First-principles data

crystal & space group & method & remark & formation energy per atom [eV atom⁻¹] \\
\hline
Cl2 Gd1 P2 Ta1 & R$\bar{3}$m & PBE & - & -0.6 \\
Fe2 O6 Sr1 Zr1 & P4/mmm & LDA & - & -2.4 \\
Al2 In1 S6 Sc1 & R3 & WC & doubtful: it includes the strain energy of another functional's geometry & -1.2 \\
Tl4TiSnF12 & P-3m1 & r2SCAN+rVV10 & - & -2.8 \\
Cu1 W2 & Fm$\bar{3}$m & PET-OMat-S (machine-learned potential) & - & 1.1 \\
Cd5 S7 Zn2 & R3m & r2SCAN & doubtful: it includes the strain energy of another functional's geometry & -0.8 \\
Be4 S5 Se3 & P1 & r2SCAN+D3(BJ)-ATM & doubtful: it includes the strain energy of another functional's geometry & -0.5 \\
La1 Pb1 Sc1 & I4/mmm & r2SCAN & - & -0.7 \\